We ran PBEsol on Zn₇S₂Se₂Te₃ (R3m, rhombohedral) and found that its min. optical phonon freq. at Γ (imag. as negative) is 25.46 1/cm, its mean κ_lat (T = 300 K) is 7.698 W/(m K), its κL (⊥ c, 300 K) is 8.228 W/(m K), its κph ∥ c at room temperature is 6.637 W/(m K) and its average κL at room temperature (isotopically pure) is 7.934 W/(m K).

When Sr₂HfSe₄ (I4/mmm, tetragonal) is calculated with r2SCAN, the min. optical phonon freq. at Γ (imag. as negative) is -44.04 1/cm.

When D022 TaNi₃ is calculated with PET-OMat-S (machine-learned potential), the min. optical phonon freq. at Γ (imag. as negative) is 157.8 1/cm.

When GaAlNP (R3m, rhombohedral) (under 6 GPa pressure) is calculated with PBEsol, the min. optical phonon freq. at Γ (imag. as negative) is 110.7 1/cm.

When YAuCu (I4mm) is calculated with PET-OMAD-S (machine-learned potential), the min. optical phonon freq. at Γ (imag. as negative) is 98.02 1/cm.

We ran PET-MAD-S 1.6+D3(BJ) (machine-learned potential) on LuAt3 (Cmcm) and found that its min. optical phonon freq. at Γ (imag. as negative) is 28.27 1/cm.

When Rb2Li2MgZnSe4 (C222) is calculated with r2SCAN+D3(BJ)-ATM, the min. optical phonon freq. at Γ (imag. as negative) is 62.68 1/cm, the average electronic part of the relative permittivity is 4.232 and the direction-averaged n(0) is 2.057.

When Sr₄ZnCdBi₄ (Cm, monoclinic) (ε_biax = +1.2% in the (001) plane) is calculated with r2SCAN, the min. optical phonon freq. at Γ (imag. as negative) is 43.34 1/cm.

We ran HSE06 on Zr2RhP (Amm2) and found that its min. optical phonon freq. at Γ (imag. as negative) is 136.8 1/cm.

When Ba₂Zn₂BiSbF₂ (P4mm, tetragonal) is calculated with r2SCAN, the min. optical phonon freq. at Γ (imag. as negative) is 27.78 1/cm.

When ZrPtNi₄ (F4̄3m, cubic) (under 5 GPa pressure) is calculated with PBEsol, the min. optical phonon freq. at Γ (imag. as negative) is 128.8 1/cm.

When CaPdAlSi₂ (I4̄m2, tetragonal) is calculated with AM05, the min. optical phonon freq. at Γ (imag. as negative) is 104.8 1/cm.